Computed values

## Nb2Ni7 (C2/m)
MVS results
mean density of states in a window of roughly ±0.4 eV centred on EF: 0.872 states/eV per atom